Simulation summary

We ran r2SCAN on B2 CoTi [Pm$\bar{3}$m, cubic] (at 300 K) (remark: metallic, and in good metals electrons carry most of the heat; the lattice part leaves out scattering by electrons, so may be too high) and found that its lattice thermal conductivity is 58 W/(m K), its isotopically pure lattice thermal conductivity is 68 W/(m K), its lattice thermal conductivity in 100 nm grains is 37 W/(m K), its lattice thermal diffusivity is 20 mm²/s, its isochoric heat capacity is 2.85 MJ/(m³ K) and its heat capacity weighted anharmonic linewidth percent of frequency is 0.20. When Rb2KNi2F7 [I4/mmm, tetragonal] (300 K) is calculated with r2SCAN+U, the lattice thermal conductivity (a) is 3.1 W/(m K), the lattice thermal conductivity (b) is 3.1 W/(m K) and the lattice thermal conductivity (c) is 1.5 W/(m K). When triclinic Mg$_{7}$Cu$_{2}$O$_{9}$ [P$\bar{1}$, triclinic] (at 600 K) is calculated with r2SCAN, the lattice thermal conductivity is 5.9 W/(m K), the isotopically pure lattice thermal conductivity is 5.9 W/(m K), the lattice thermal conductivity in 100 nm grains is 4.8 W/(m K), the lattice thermal diffusivity is 1.4 mm²/s, the isochoric heat capacity is 4.11 MJ/(m³ K) and the heat capacity weighted anharmonic linewidth percent of frequency is 3.5. When orthorhombic zinc chloride [Pna2$_{1}$, orthorhombic] (at 300 K) is calculated with r2SCAN+rVV10, the lattice thermal conductivity (a) is 0.95 W/(m K), the lattice thermal conductivity (b) is 0.79 W/(m K) and the lattice thermal conductivity (c) is 1.1 W/(m K). We ran r2SCAN+rVV10 on monoclinic Sc$_{4}$GeTe$_{4}$ [C2/m, monoclinic] (at 300 K) and found that its lattice thermal conductivity is 5.3 W/(m K), its isotopically pure lattice thermal conductivity is 5.4 W/(m K), its lattice thermal conductivity in 100 nm grains is 3.1 W/(m K), its lattice thermal diffusivity is 3.5 mm²/s, its isochoric heat capacity is 1.49 MJ/(m³ K) and its heat capacity weighted anharmonic linewidth percent of frequency is 1.0. We ran r2SCAN+U on Mn2(HPO3)F2 [Pnma] (at 300 K) and found that its lattice thermal conductivity is 3.4 W/(m K), its isotopically pure lattice thermal conductivity is 3.4 W/(m K), its lattice thermal conductivity in 100 nm grains is 2.6 W/(m K), its lattice thermal diffusivity is 1.4 mm²/s, its isochoric heat capacity is 2.44 MJ/(m³ K) and its heat capacity weighted anharmonic linewidth percent of frequency is 2.4. We ran r2SCAN on KTb2CuS4 [Cmcm, orthorhombic] (600 K) and found that its lattice thermal conductivity (a) is 2.1 W/(m K), its lattice thermal conductivity (b) is 1.1 W/(m K) and its lattice thermal conductivity (c) is 1.2 W/(m K). When orthorhombic Mn$_{2}$SrS$_{4}$ [Fdd2, orthorhombic] (at 300 K) is calculated with r2SCAN, the lattice thermal conductivity (a) is 3.0 W/(m K), the lattice thermal conductivity (b) is 2.0 W/(m K) and the lattice thermal conductivity (c) is 2.2 W/(m K).